Computed values

Formula  System  Theory  Remark  Potential energy (relative to the slab at rest and the projectile far away) [eV]
amorphous SiO₂ with a free OH surface concentration of 1.4 × 10¹⁴ cm⁻²  one impact of a neutral 5 eV O atom, incident along the normal, on a line that passes 0.34 Å from O 0.6 Å below the top and 1.46 Å from Si 1.2 Å below the top, slab at 0 K, at the moment of the greatest force on the projectile  PBEsol on r²SCAN geometries  not checked against measurements; one trajectory, not a mean; a learned potential made the glass  1.00